Calculated properties

The initial uptake of bis(cyclopentadienyl)ruthenium after the inhibitor 3-hexyne (100 Pa; a full layer wherever it stays) on bare TiN(100) versus amorphous Si3N4 with 4.3 NH2 and 4.3 NH per nm² (precursor at 10 Pa) was studied in transition-state theory on r²SCAN+rVV10 (no better than guessing on published processes) (remark: this method missed its lab check on sticking probabilities; first steps on ideal surfaces, not a film's selectivity; one patch of a glass that a learned potential made; the slab has a lower form; this approach missed its lab check on selectivity; uptake on TiN(100) is rough), where its log₁₀ of the uptake selectivity ratio, TiN(100) over Si3N4, at 150 °C equals -4.3, its log₁₀ of the uptake selectivity ratio, TiN(100) over Si3N4, at 250 °C equals -3.3 and its log₁₀ of the uptake selectivity ratio, TiN(100) over Si3N4, at 350 °C equals -2.6.